Task: estimate the r2SCAN meta-GGA result for Cu substituting for Al at the asymmetric 31° grain boundary (-5 -3 4)/(-3 2 1) in θ-CuAl2 (antisite coverage 7.25 atoms/nm², most stable arrangement identified) (remark: not checked against measurements; may depend on the cell's size).
Answer: mean energy of segregation per antisite defect from a substitutional lattice site in bulk CuAl<sub>2</sub> (negative if exothermic) -0.67 eV

Task: estimate the RPBE result for Al substituting for Cu at the coincidence interface of Al-terminated θ-CuAl2(001) with TiN(001) (one antisite atom per 0.72 nm², matched at 1:4 surface cells, rotated by 0°, TiN strained by 0.3% and 0.3%) (remark: not checked against measurements; an idealized interface, with no sites tried inside the TiN).
Answer: min E<sub>seg</sub> vs. substitutional solute in bulk CuAl<sub>2</sub> (E<sub>seg</sub> < 0: segregation favored) 0.29 eV

Task: estimate the GGA-PBEsol result for Cu substituting for Al at the metastable form of the coincidence interface of Al-terminated θ-CuAl2(001) with N-terminated WC-type TaN(0001) (one antisite atom per 1.08 nm², matched at 3:15 surface cells, rotated by 15°, TaN strained by 0.1% and -3.7%) (remark: not checked against measurements; an idealized interface, with no sites tried inside the TaN; the clean interface may be only metastable; a lower structure may exist).
Answer: min E<sub>seg</sub> vs. substitutional solute in bulk CuAl<sub>2</sub> (E<sub>seg</sub> < 0: segregation favored) -0.82 eV

Q: What does r2SCAN meta-GGA give for S substituting for Al at the coincidence interface of Al-terminated θ-CuAl2(001) with O-terminated α-quartz SiO2(0001) (solute replacing the most compressed Al atom, one per 1.08 nm², 3:5 surface-cell coincidence, 15° rotation, strain on SiO<sub>2</sub> 3.5% and -0.4%) (remark: not checked against measurements; an idealized interface, with no sites tried inside the SiO2; the partner has distorted; the solute relaxes over 1 Å off that site)?
A: The bulk-to-segregation-site energy difference for the solute, substitutional in bulk CuAl<sub>2</sub> as reference (negative = exothermic segregation) is -0.86 eV.

Task: estimate the RPBE+D4 result for Al substituting for Cu at the coincidence interface of Al-terminated θ-CuAl2(001) with two sheets of graphene (Γ<sub>antisite</sub> = 1/(1.08 nm²), surface cells 3:20, twist θ = 15°, graphene strain ε = 3.5% and -0.4%) (remark: not checked against measurements; an idealized interface, with no sites tried inside the graphene).
Answer: min E<sub>seg</sub> vs. substitutional solute in bulk CuAl<sub>2</sub> (E<sub>seg</sub> < 0: segregation favored) -0.07 eV